First-principles data

According to rev-vdW-DF2, CH2CH2OH on the (0001) surface of cobalt (remark: this method missed its lab check) has a formation energy referenced to gas-phase CH4, H2O and H2 of 1.68 eV.
According to r2SCAN, Ar substituting for Ta in an off-center position in Ta in Im-3m, No. 229 has a ΔV_rel, 216-site supercell of 4.9 Å³, a shortest defect–Ta distance of 2.65 Å, an off-centre displacement of the Ar defect atom from its site of 0.66 Å and a Q_Bader(Ar), defect atom of -0.36 e.